Calculated properties

the Na2InAlTe4(110) surface in I-4 was studied in r²SCAN, where its surface energy equals 0.3 J/m2. the Cd2P2O7(001) surface in P-1 was studied in r²SCAN, where its surface energy equals 0.5 J/m2.